Compound	Space group	Case	Theory	Remark	Result
Pb3Hf5Si8O32	P-4m2	(110) surface	r2SCAN+rVV10	-	surface energy 1.50 J/m2
Sn4SbTe2	R-3m	-	r²SCAN	-	lowest plasma frequency of any direction 1.03 eV; highest plasma frequency of any direction 1.71 eV; plasma frequency along a 1.71 eV; plasma frequency along b 1.71 eV; plasma frequency along c 1.03 eV; root-mean-square Fermi velocity 3.32 10⁵ m/s
NiAl2GeO6	R3	-	r2SCAN+U	-	bulk modulus 238 GPa
NaGdO2	R-3m	-	r²SCAN	-	formation energy -2.93 eV/atom
K2Mo3Te4	Pm-3m	-	r²SCAN	-	bulk modulus 18 GPa
Rh2Pd6ZnIn7	Fd-3m	(211)-oriented surface	r2SCAN+rVV10	-	work function 4.53 eV
Ga2Ti5O3	R3m	-	r²SCAN	-	net magnetic moment 0.00 μB/atom
Na2HfGeO5	P4/nmm	-	r2SCAN+rVV10	-	net magnetic moment 0.00 μB/atom
Y2Bi2O	C2/m	(20-1) surface	r2SCAN+rVV10	-	work function 4.88 eV
LiZnSnSbO6	R3	(11-20)-oriented surface	r2SCAN+rVV10	a learned potential puts a cut that couldn't be used 0.16 J/m² lower	semilocal electron affinity 5.62 eV; semilocal ionisation energy 8.01 eV
BaMg3CrO4(PO4)2	P-3	(0001)-oriented surface	band alignment in G0W0 (on r2SCAN's bands)	-	ionisation energy by G0W0 10.64 eV; electron affinity by G0W0 at the most stable face 5.31 eV
Hf2FeIr5B2	P4/mbm	(111) surface	r²SCAN	-	surface energy 2.61 J/m2
SrMgPt	P4/nmm	-	r²SCAN	-	shear modulus 26 GPa; Young's modulus 67 GPa
LaY3Hf3N8	Cmc21	-	r²SCAN	-	bulk modulus 184 GPa
GaSiS	R-3m	(0001)-oriented surface	r2SCAN+rVV10	-	surface energy 0.13 J/m2
CsCl-type CoGa	-	-	r2SCAN, from the Fermi surface	-	mean plasma frequency 4.61 eV
RbZnSb	P4/nmm	-	r2SCAN+rVV10	-	formation energy -0.44 eV/atom
GeSi3C4	I-42m	-	DD-RSH-CAM with spin-orbit coupling	-	computed band gap 2.51 eV
CsK2Sc9Te12	P-31m	-	r2SCAN+rVV10	-	density 5.04 g/cm³; energy above competing phases 13 meV/atom; cohesive energy 4.35 eV/atom; states at Fermi level 0.38 per eV per atom
ScWB3	Cmcm	(101) surface	r²SCAN	-	work function 4.05 eV
CsPt2In3	P4/nmm	-	r2SCAN+rVV10	-	shear modulus 18 GPa; Young's modulus 46 GPa
Zn2In2Se5	P3m1	-	r2SCAN+U+rVV10	-	bulk modulus 52 GPa
PtCuBe4	F-43m	H_{i}	MS2	-	change of the cell's net moment with one H atom added 0.00 μB
YPb2Sb2	R-3m	-	r²SCAN	-	density 7.36 g/cm³; energy above competing phases 177 meV/atom; cohesive energy 3.38 eV/atom; states at Fermi level 0.72 per eV per atom
CoInTe2	C2	(201) surface	r²SCAN	on (201), next to Co	energy of CH4's fragments side by side in r2SCAN 1.55 eV
Pt4AlSn3Te4	P1	-	r2SCAN+rVV10	-	density 10.28 g/cm³; energy above competing phases 72 meV/atom; cohesive energy 4.61 eV/atom; states at Fermi level 0.35 per eV per atom
Zn4Be2As3N9	Cmc21	-	HSE06	-	volume 10.5 Å³/atom
PtGe2Te2I2Cl2	P-3m1	Cu_{Ge}	derived from HSE06, and from a hydrogen-like model (on r2SCAN+rVV10's band mass), and from the study of a defect (r2SCAN+rVV10, against HSE06's band edges)	-	formation energy of ionised Cu at the valence-band top -0.46 eV
Mg31HgSe31	P4mm	-	HSE06	-	computed band gap 2.70 eV
Al2Ge5O13	P-1	-	G0W0 with the Bethe-Salpeter equation (from r2SCAN)	-	computed optical gap by G0W0 and the Bethe-Salpeter equation 4.67 eV; energy of the lowest direct exciton by G0W0 and the Bethe-Salpeter equation 4.67 eV; computed binding energy of the exciton that the optical gap counts 0.37 eV
pyrite-type PtBi2	Pa-3	(110)-oriented surface	learned potential, on a structure that it relaxed and DFT didn't	-	adsorption energy of CO by a learned potential, on a structure that it relaxed and DFT didn't -0.80 eV
Cr3AsN	I4/mcm	-	r²SCAN	-	shear modulus 97 GPa; Young's modulus 241 GPa